Computed values

Formula & Space group & Method & Surface energy γ [J m⁻²] \\
\hline
Pt$_3$La$_2$Ge(111) & Pmm2 & r²SCAN & 0.95 \\